Computed values

1. reaction Ru(cymene)(tmm)* → Ru(CH2C(CH)CH2)(cymene)* + H* on Ru(0001) precovered with 1.9 tmm per nm², 1.59 nm² cell, cymene: p-cymene, tmm: trimethylenemethane: rev-vdW-DF2 (remark: this method missed its lab check on clean surfaces' barriers; the barrier may be too low, as DFT didn't follow the whole path; the clean surface's value is doubtful; it binds differently on the clean surface) transition-state destabilisation relative to the clean surface, both energies referenced to the gas (positive = less stable) 0.64 eV